sodalite-type Sr<sub>4</sub>Al<sub>6</sub>WO<sub>16</sub> [I-43m] by r2SCAN → E<sub>f</sub> -3.21 eV per atom
Au<sub>2</sub>HfIn [Fm-3m] by r2SCAN → E<sub>f</sub> -0.44 eV per atom